| Formula | Space group | Case | observed | Theory | Result |
|---|---|---|---|---|---|
| AgAl2PSeS | C2 | - | - | DFT-HSE06 | computed least direct gap 2.78 eV; density 3.81 g/cm³ |
| ZnAlAsS | Pmn21 | - | - | DFT-HSE06 | computed band gap 2.55 eV |
| In2Ti2Ta2N3 | R-3m | - | - | DFT-r2SCAN | bulk modulus 186 GPa |
| orthorhombic Mn2Ni5O8 | Immm, no. 71 | - | - | r2SCAN+U | computed band gap 1.05 eV |
| α-disodium disulfide | P-62m, no. 189 | - | density = 2.01 g/cm³ (α, Na2O2 type) | r2SCAN+rVV10 | density 2.10 g/cm³; energy above competing phases -12 meV/atom; cohesive energy 3.12 eV/atom |
| monoclinic Mg5In2Ga4O24P4 | C2/m, no. 12 | interstitial H atom (H_i) | - | the study of a defect in DD-RSH-CAM (with r2SCAN's lattice and size correction) | defect's donor level by DD-RSH-CAM, below the conduction-band bottom 0.83 eV; defect's acceptor level by DD-RSH-CAM, above the valence-band top 6.23 eV; defect's deepest level by DD-RSH-CAM, from the nearer band edge 0.83 eV; formation energy of interstitial H⁺ at the valence-band top, from H2 gas, by DD-RSH-CAM -4.51 eV |
| ThSi3N | P-3m1 | - | - | DFT-r2SCAN | magnetic moment 0.00 μB/atom |
| TaSe2 | R-3m | - | - | r2SCAN+rVV10 | magnetic moment 0.00 μB/atom |
| monoclinic VO(AsO4)·2H2O | Pc, no. 7 | - | - | r2SCAN+D4 | bulk modulus 23 GPa |
| monoclinic Sc3Gd2Rb5O10 | C2/m, no. 12 | - | - | an estimate of Ce³⁺'s light (r2SCAN+U ΔSCF and a learned potential's force constants) | estimated Stokes shift of Ce³⁺ 0.33 eV; estimated width of each of Ce³⁺'s two emission bands at 300 K 255 meV |
| rhombohedral Al11KO16F2 | R-3m, no. 166 | - | - | DFT-r2SCAN | computed band gap 5.98 eV |
| trigonal TiTlSbO6 | P312, no. 149 | - | - | r2SCAN+rVV10 | magnetic moment 0.00 μB/atom |